First-principles data

DFT-r2SCAN predicts that LaRh5As2 (Immm) has an E_form of -0.70 eV atom⁻¹.
rev-vdW-DF2 gives trigonal Ca2Tl2N (P-3m1, #164) an E_form of -0.67 eV atom⁻¹.
r²SCAN+rVV10 predicts that tetragonal MgTe3O8 (P42/m, #84) has an E_form of -1.41 eV atom⁻¹.
DFT-r2SCAN predicts that AgCdAlTe3 (Cm) has an E_form of -0.46 eV atom⁻¹.
r²SCAN+rVV10 gives orthorhombic CaPdIn4 (Cmcm, #63) an E_form of -0.53 eV atom⁻¹.
DFT-r2SCAN predicts that Sr3AlAs3 (Cmce) has an E_form of -1.28 eV atom⁻¹.
DFT-HSE06 predicts that Nd2O2(CO3) (Cmcm) has an E_form of -2.86 eV atom⁻¹.
r²SCAN+rVV10 gives BiSc3S6 (P21/m) an E_form of -1.74 eV atom⁻¹.
rev-vdW-DF2 gives SrBiO2Cl (Cmcm) an E_form of -2.18 eV atom⁻¹.
DFT-r2SCAN gives tetragonal Ti5InAl4 (P4/mmm, #123) an E_form of -0.40 eV atom⁻¹.
DFT-r2SCAN predicts that orthorhombic GeSCl2 (Pnna, #52) has an E_form of -0.83 eV atom⁻¹.
DFT-r2SCAN gives Pr12Ni6Sb (Im-3) an E_form of -0.32 eV atom⁻¹.